Computed values

r²SCAN predicts that the (131) surface of C49 HfSi2 (Cmcm) has a surface energy σ of 1.6 J m⁻². r²SCAN predicts that the (111) surface of SrCdB2O5 (C2/c) has a surface energy σ of 0.8 J m⁻².